Simulation summary

1. Sn4Ti6Sc (R-3m): DFT-r2SCAN maximum phonon frequency ω_max at the Gamma point (no NAC) 269 cm^-1, lowest optical phonon frequency 73 cm^-1, frequency of Sc vibrating in phase with its periodic images 168 cm^-1
2. AlCdSiAs3 (P21): r²SCAN, on the structure from HSEsol, of the electrons alone, at long wavelengths refractive index from the r2SCAN meta-GGA 3.143, birefringence Δn (r2SCAN) 0.058
3. CaCu2O2 (Pnma): r²SCAN+U average volume per atom 13.7 Å³ per atom
4. TaCu3Se4 (P-43m): B3LYP formation energy per atom -0.71 eV atom⁻¹
5. Zn3Pt3TiHf2 (Pnma): DFT-r2SCAN G-modulus 19 GPa, modulus of elasticity 55 GPa
6. Na2CS3 (C2/c), (001) surface: DFT-r2SCAN γ_surf 0.12 J/m^2
7. USr3O6 (P21/c): DFT-r2SCAN crystallographic density Dx 6.13 g cm⁻³, ΔE vs. competing phases 6 meV per atom, cohesion energy 6.14 eV atom⁻¹
8. Y2O2Te (I4/mmm): DFT-HSE06 theoretical E_gap 1.64 eV
9. CuBe3BS5 (C2221): DFT-r2SCAN G-modulus 70 GPa, modulus of elasticity 172 GPa
10. ordered Sr0.5Ca0.5CoN (P4/mmm): DFT-r2SCAN formation energy per atom -0.62 eV atom⁻¹
11. Au2ScCa (Fm-3m): DFT-PBEsol total magnetic moment per atom 0.00 μ_B/atom
12. SnSc2Te3Se (R3m): DFT-r2SCAN bulk modulus B0 24 GPa
13. Al2MgSiP4 (Cm): DFT-r2SCAN theoretical E_gap 2.10 eV
14. LaOTe (P4/nmm): DFT (LDA) theoretical E_gap 0.00 eV
15. WB3As5 (P63mc), temperature: 300: DFT-r2SCAN c-axis lattice thermal conductivity at 300 K from the Boltzmann transport equation with r2SCAN 26.75 W/(m·K)
16. ordered Sr0.5Ca0.5O2 (C2/m), gap: HSE06, wavelength: 589, thickness: 500: DFT-r2SCAN theoretical Kane energy parameter of the lowest vertical band-to-band transition 0.00 eV
17. Al5BO5 (P3): DFT-r2SCAN G-modulus 52 GPa, modulus of elasticity 137 GPa
18. Cu2LaCaO4 (I4/mmm): DFT-r2SCAN crystallographic density Dx 6.07 g cm⁻³, ΔE vs. competing phases 75 meV per atom, cohesion energy 5.33 eV atom⁻¹, DOS at EF 0.14 per eV per atom
19. ScV2MoC3H (C2/m), (010) slab: DFT-r2SCAN vacuum work function 3.67 eV
20. ordered Sn0.5Ge0.5O (P4mm): Meep, on r²SCAN with the gap of HSE06 wire-grid PER at 248 nm 45.6 dB, WGP transmittance at 248 nm 42 %
21. ordered Ga2Te1.75Se1.25 (Pm): DD-r²SCANH with spin-orbit coupling lowest direct band-to-band transition energy minus band gap in DD-r2SCANH 0.25 eV
22. Ag2CuO4 (I41/a): r²SCAN+U maximum on-site magnetic moment 0.59 μB, saturation magnetization 0.00 T, energy change from FM to the most stable non-FM ordering -2 meV per magnetic atom
23. HfGeBr4Cl2 (P1), gap: HSE06: the Bethe-Salpeter equation (on r²SCAN's bands, from HSE06's gap) excitation energy of the lowest bright exciton (using the HSE06 band gap) 2.92 eV
24. In4LiP3TeS (Imm2): DFT-HSE06 theoretical E_gap 1.10 eV